Simulation summary

La5Cr5O14 (C2/c) was studied in r2SCAN+U, where its density equals 6.67 g/cm³ and its energy above competing phases equals 46 meV/atom.
Within r2SCAN+rVV10, ZrAg4As3 (R-3m) is found to have a density of 7.80 g/cm³, an energy above competing phases of 182 meV/atom, a cohesive energy of 3.67 eV/atom and a states at Fermi level of 0.24 per eV per atom.
Fr2Te (Fm-3m) was studied in r2SCAN+rVV10, where its density equals 5.23 g/cm³ and its energy above competing phases equals 24 meV/atom.
Within r2SCAN, LaYGa2O6 (C2/c) is found to have a density of 5.38 g/cm³ and a cohesive energy of 5.97 eV/atom.
Within r2SCAN+rVV10, Be9Al2SiC7 (R3m) is found to have a density of 2.71 g/cm³, an energy above competing phases of 44 meV/atom and a cohesive energy of 5.57 eV/atom.
Within r2SCAN+rVV10, Ir2VO7 (P21/c) is found to have a density of 8.09 g/cm³, an energy above competing phases of 29 meV/atom, a cohesive energy of 5.45 eV/atom and a states at Fermi level of 0.37 per eV per atom.
Mg2Sc2O5 (P2/m) was studied in r2SCAN, where its density equals 3.56 g/cm³, its energy above competing phases equals 64 meV/atom and its cohesive energy equals 6.25 eV/atom.
Nb3C3Sb (Pmmm) was studied in r2SCAN, where its density equals 6.60 g/cm³, its energy above competing phases equals 521 meV/atom, its cohesive energy equals 6.41 eV/atom and its states at Fermi level equals 0.44 per eV per atom.
Within r2SCAN+U, CuMnInO3 (R3m) is found to have a density of 5.73 g/cm³ and an energy above competing phases of 53 meV/atom.
Within r2SCAN, Ga2RuO5 (Cmcm) is found to have a density of 5.81 g/cm³, an energy above competing phases of 142 meV/atom and a cohesive energy of 4.88 eV/atom.
Within r2SCAN+rVV10, Ag2InAs (Pmm2) is found to have a density of 7.45 g/cm³, an energy above competing phases of 107 meV/atom, a cohesive energy of 3.08 eV/atom and a states at Fermi level of 0.19 per eV per atom.
Within r2SCAN+rVV10, ScGaSb2 (P3m1) is found to have a density of 5.56 g/cm³, an energy above competing phases of 23 meV/atom, a cohesive energy of 3.85 eV/atom and a states at Fermi level of 0.11 per eV per atom.
BaAuGaO4 (Pnna) was studied in r2SCAN, where its density equals 7.45 g/cm³ and its cohesive energy equals 4.53 eV/atom.
Within r2SCAN, ScNiSi (P-62m) is found to have a density of 4.99 g/cm³, a cohesive energy of 5.29 eV/atom and a states at Fermi level of 0.472 per eV per atom.
Within r2SCAN+rVV10, La2Th2Pu (Immm) is found to have a density of 10.37 g/cm³, an energy above competing phases of 45 meV/atom, a cohesive energy of 4.93 eV/atom and a states at Fermi level of 1.52 per eV per atom.
Within r2SCAN+rVV10, La3GdO (Pm-3m) is found to have a density of 7.08 g/cm³, an energy above competing phases of -1 meV/atom, a cohesive energy of 5.23 eV/atom and a states at Fermi level of 0.78 per eV per atom.
Within r2SCAN, HfTiWAu (P4/nmm) is found to have a density of 14.52 g/cm³, a cohesive energy of 5.76 eV/atom and a states at Fermi level of 0.857 per eV per atom.
CrSnSeO4 (P1) was studied in r2SCAN+U+rVV10, where its density equals 5.63 g/cm³, its energy above competing phases equals 90 meV/atom and its states at Fermi level equals 0.06 per eV per atom.
Within r2SCAN, Mn2Al9 (P21/c) is found to have a density of 3.46 g/cm³, an energy above competing phases of 97 meV/atom, a cohesive energy of 3.60 eV/atom and a states at Fermi level of 0.44 per eV per atom.
Within r2SCAN, GaGe2Sb (R3m) is found to have a density of 5.40 g/cm³, an energy above competing phases of 61 meV/atom, a cohesive energy of 3.34 eV/atom and a states at Fermi level of 0.02 per eV per atom.
Within r2SCAN+rVV10, Mo3CoP4 (P-6m2) is found to have a density of 7.15 g/cm³, an energy above competing phases of 3 meV/atom, a cohesive energy of 5.33 eV/atom and a states at Fermi level of 0.41 per eV per atom.
CoAlB (Pmmm) was studied in r2SCAN, where its density equals 5.58 g/cm³, its energy above competing phases equals 92 meV/atom, its cohesive energy equals 5.10 eV/atom and its states at Fermi level equals 0.25 per eV per atom.
GeSb4Se4 (P-3m1) was studied in r2SCAN+D4, where its density equals 5.79 g/cm³ and its states at Fermi level equals 0.008 per eV per atom.
ScTiMn3Fe (C2/m) was studied in r2SCAN, where its density equals 5.88 g/cm³, its energy above competing phases equals 78 meV/atom, its cohesive energy equals 3.92 eV/atom and its states at Fermi level equals 0.71 per eV per atom.
Mn3TiN3 (P2/m) was studied in r2SCAN, where its density equals 5.75 g/cm³, its energy above competing phases equals 61 meV/atom, its cohesive energy equals 5.02 eV/atom and its states at Fermi level equals 0.33 per eV per atom.
WNF (Imma) (spin polarization neglected) was studied in r2SCAN, where its density equals 10.09 g/cm³, its cohesive energy equals 5.50 eV/atom and its states at Fermi level equals 0.347 per eV per atom.
Within r2SCAN, Cs3Ag2AuBi2 (C2/m) is found to have a density of 6.57 g/cm³, an energy above competing phases of 14 meV/atom and a cohesive energy of 2.36 eV/atom.
Re2TcO6 (P-31m) was studied in r2SCAN+U, where its density equals 9.88 g/cm³ and its energy above competing phases equals 32 meV/atom.
Within r2SCAN+U+rVV10, ZnNiSb2O5 (P1) is found to have a density of 5.70 g/cm³ and an energy above competing phases of 105 meV/atom.
Within PBEsol, Zr5C4Sb (P63/mmc) is found to have a density of 7.13 g/cm³ and a states at Fermi level of 0.20 per eV per atom.
Within r2SCAN+U, RhVOF4 (Cc) is found to have a density of 5.02 g/cm³, an energy above competing phases of 26 meV/atom and a states at Fermi level of 0.09 per eV per atom.
Within r2SCAN+rVV10, Bi2TaO5 (P21/c) is found to have a density of 9.61 g/cm³, an energy above competing phases of 50 meV/atom and a cohesive energy of 5.55 eV/atom.